Calculated properties

With HSE06, we obtain for a (110)-oriented surface of Ag1 Ca1 Sr1 (I4mm, #107) (slab thickness = 10.7 Å) a density of states within about 0.2 eV of the Fermi level of 0.691 states/eV per atom.
With r2SCAN, we obtain for Cd substituting for Al in YPd2Al3 (P6/mmm) (1 in 18) a substitution energy of 1.05 eV.
Calculations on body-centered cubic W with HSE06 yield a density of states within about 0.4 eV of the Fermi level of 0.330 states/eV per atom.
Calculations on a (100)-oriented surface of Au5 Pd4 (I4/mmm, #139) (slab thickness = 4.3 Å) with HSE03 yield a work function of 4.84 eV.
With r²SCAN+SOC, we obtain for silver replacing gold (Ag$_\text{Au}$) (next to 3 Mg and 6 Sc) in Au1 Mg1 Sc1 (P$\bar{6}$2m, #189) (1-in-9 replacement) a density of states within about 0.4 eV of the Fermi level of 0.748 states/eV per atom.
Calculations on gold replacing iridium (Au$_\text{Ir}$) in Ir3 Zr5 (P6$_3$/mcm, #193) (with 16.7% gold) with HISS yield a density of states within about 0.4 eV of the Fermi level of 0.628 states/eV per atom.
Calculations on a (100)-oriented surface of Ba1 In2 Te4 (I422, #97) (slab thickness = 12.7 Å) with HSE06 yield a calculated smallest direct gap of 2.047 eV.
With SOGGA11, we obtain for a neutral aluminum vacancy defect (Vac$_\text{Al}$) (12-fold site) in Al4 Ca2 Cu1 Pd1 (Amm2, #38) (32 atoms per supercell) a density of states within about 0.4 eV of the Fermi level of 0.438 states/eV per atom.
With LDA, we obtain for a (010)-oriented surface of Be1 S2 Zn1 (Pmn2$_1$, #31) (slab thickness = 14.5 Å) a calculated smallest direct gap of 2.960 eV.
With r²SCAN+D4, we obtain for La1 S1 Te2 (Cmcm, #63) a density of states within about 0.2 eV of the Fermi level of 0.156 states/eV per atom.
With HSEsol, we obtain for I4 Pb1 Tl2 (C2/m, #12) a calculated band gap of 2.62 eV.
With r²SCAN+SOC, we obtain for hafnium replacing titanium (Hf$_\text{Ti}$) in Au1 C1 Ti3 (Pm$\bar{3}$m, #221) (1-in-21 replacement) a density of states within about 0.4 eV of the Fermi level of 0.585 states/eV per atom.
Calculations on Ga1 La3 Rh18 Si11 (C2, #5) with HSE06 yield a density of states within about 0.4 eV of the Fermi level of 0.271 states/eV per atom.
With PET-OMat-S (machine-learned potential), we obtain for Ag substituting for Zn (site 4 of 4) in MgZn2O3 (P3m1) (1 in 16) a substitution energy of 3.57 eV.
Calculations on a neutral arsenic vacancy defect (Vac$_\text{As}$) in As1 S1 U1 (P4/nmm, #129) (24-atom supercell, elemental reference states) with HSE06 (remark: doubtful: it includes the strain energy of another functional's geometry) yield a formation energy of 1.45 eV.
Calculations on Au5 Ta1 (Amm2, #38) with PET-OMAD-S (machine-learned potential) yield a shear modulus (Hill average) of 38.04 GPa, a Young's modulus (Hill average) of 106.6 GPa, a Poisson's ratio (Hill average) of 0.401, a longitudinal speed of sound in a polycrystal of 3.477 km/s, a transverse speed of sound in a polycrystal of 1.413 km/s and an elastic Debye temperature of 185.5 K.
Calculations on a (100)-oriented surface of Au1 Cu2 Ni1 Sn2 (C2/m, #12) (slab thickness = 19.5 Å) with HSE03 yield a calculated band gap of 0.00 eV.
With HSE06, we obtain for a neutral native oxygen interstitial (O$_\text{i}$) in Ag1 O3 Ru1 (Pmmm, #47) (30-atom supercell, elemental reference states) (remark: doubtful: it includes the strain energy of another functional's geometry) a formation energy of 2.22 eV.
With PBEsol, we obtain for a (100)-oriented surface of Fe4 Ni1 Pt4 (I4/mmm, #139) (slab thickness = 4.0 Å) a mean distance to the nearest neighbour of 2.522 Å, a distance between the film's outermost nuclei of 2.572 Å and a shortest distance between two atoms of 2.353 Å.
With MS-PBEl, we obtain for a (11$\bar{2}$0)-oriented surface of Ge1 In1 Te2 (R$\bar{3}$m, #166) (slab thickness = 8.5 Å) (remark: doubtful: it includes the strain energy of another functional's geometry) a surface energy of 0.18 J/m2.
With PET-MAD-S 1.6 (machine-learned potential), we obtain for Pb4 S2 Se3 Sn4 Te3 (P2/m, #10) (remark: doubtful: the cell and its end members may not have kept one structure) an energy of mixing from Pb2Sn2SSe3 and Pb2Sn2STe3 in the R-3m structure of 21.14 meV/atom.
Calculations on Au2 La1 Ni1 (Cmcm, #63) with r2SCAN yield a formation energy of -0.62 eV/atom.
With PBEsol, we obtain for a (001) film of BaMg2Au (about 13 Å thick (on the ordered crystal's own axes), with In for the outermost Mg) a work function of 3.66 eV.
Calculations on the (001) surface of PbTe2 (Pnnm) (9.5 Å film) with rev-vdW-DF2 yield a calculated band gap of 0.50 eV.
With PBEsol, we obtain for a (11$\bar{2}$0)-oriented surface of Ag1 Bi2 Pt1 (P$\bar{3}$m1, #164) (slab thickness = 8.9 Å) a surface energy of 0.77 J/m2.
With r2SCAN, we obtain for the (100) surface of LaPtGe3 (I4mm) (4.5 Å film) a work function of 4.29 eV.
Calculations on antimony replacing chromium (Sb$_\text{Cr}$) in Al3 Cr1 (I4/mmm, #139) (1-in-8 replacement) with r2SCAN yield a substitution energy of 3.00 eV.
Calculations on Ag1 Au3 In5 (I$\bar{4}$m2, #119) with r2SCAN yield a lattice constant a of 4.633 Å, a lattice constant c of 19.36 Å, a density of 10.17 g/cm³, a mean distance to the nearest neighbour of 2.800 Å and a shortest distance between two atoms of 2.774 Å.
With PBEsol, we obtain for Ca1 F6 Ga1 Li1 (P312, #149) a calculated band gap of 6.60 eV.
With HSE12+SOC, we obtain for a 2D sheet of Br2 O2 Pb4 S1 (C2/m, #12) (1L) an ionization energy of 6.07 eV.
With r2SCAN, we obtain for Hf1 Li4 Na4 O8 Sn1 (P$\bar{1}$, #2) a density of 4.267 g/cm³, a mean distance to the nearest neighbour of 2.036 Å, a lattice constant a of 5.693 Å, a lattice constant b of 6.335 Å, a lattice constant c of 6.369 Å and a mean distance from Hf to its 6 nearest neighbours of 2.104 Å.
Calculations on a (010)-oriented surface of Ag2 Sn1 Te3 (Fdd2, #43) (slab thickness = 20.3 Å) with HISS (remark: doubtful: it includes the strain energy of another functional's geometry) yield a surface energy of 0.33 J/m2.